Simulation summary

Ca3 Cu2 Mn2 Sb4 (P-3m1), V_Ca⁰ (9-fold site), 33-atom cell
functional: r2SCAN meta-GGA
electronic density of states near the Fermi level (within about 0.4 eV): 0.205 states/eV per atom
spin polarisation in the vicinity of the Fermi level: -5.14 %
cell spin magnetic moment: 0.413 μB
max. atomic spin moment ms: 4.070 μB

Cd3 Ga1 Pd8 (P1)
functional: HSE06 hybrid DFT
electronic density of states near the Fermi level (within about 0.4 eV): 0.239 states/eV per atom
energy relative to the composition-weighted average of Pd2Cd and Pd2Ga in their C2/m forms: -0.275 meV per atom

N3 Y2 Zr1 (I4/mmm)
functional: r2SCAN meta-GGA
electronic density of states near the Fermi level (within about 0.4 eV): 0.185 states/eV per atom

As2 Ga6 N1 Sb3 (Pm)
functional: HSE06 hybrid DFT
electronic density of states near the Fermi level (within about 0.4 eV): 0.101 states/eV per atom

N1 Pt1 Sc1 Ti2 (I4/mcm)
functional: HSE06 hybrid DFT
electronic density of states near the Fermi level (within about 0.4 eV): 0.293 states/eV per atom

B2 Mn2 Y1 (I4/mmm)
functional: DFT-LDA
electronic density of states near the Fermi level (within about 0.4 eV): 0.691 states/eV per atom
spin polarisation in the vicinity of the Fermi level: 5.38 %
max. atomic spin moment ms: 1.847 μB

Fe8 Sc1 Ti3 (R3m), Cr_Fe (site 1 of 4), 1 in 24
functional: GGA-PBEsol
remark: doubtful
electronic density of states near the Fermi level (within about 0.4 eV): 1.076 states/eV per atom
spin polarisation in the vicinity of the Fermi level: -9.14 %
cell spin magnetic moment: 28.75 μB
max. atomic spin moment ms: 1.642 μB

Bi1 Sb2 Te4 (R-3m)
functional: r2SCAN meta-GGA
remark: doubtful
electronic density of states near the Fermi level (within about 0.4 eV): 0.451 states/eV per atom

Co3 Si2 Zr1 (P6/mmm)
functional: DFT-LDA
electronic density of states near the Fermi level (within about 0.4 eV): 0.707 states/eV per atom

TiTaIr2 (P4/mmm), neutral Ti vacancy, 32-atom cell
functional: r²SCAN-L
electronic density of states near the Fermi level (within about 0.4 eV): 0.574 states/eV per atom

Au5 Ba2 Pt5 (Pmmm), Cu_Au (6-fold site), 1 in 10
functional: GGA-PBEsol
electronic density of states near the Fermi level (within about 0.4 eV): 0.468 states/eV per atom

Fe6 Ni2 Pd1 Pt3 (P4/mmm)
functional: r2SCAN meta-GGA
electronic density of states near the Fermi level (within about 0.4 eV): 0.669 states/eV per atom
spin polarisation in the vicinity of the Fermi level: -58.55 %
isotropic shear modulus μ (Hill approximation): 79.85 GPa
polycrystalline Young's modulus (Hill): 211.2 GPa
C11: 343.2 GPa
C12: 84.43 GPa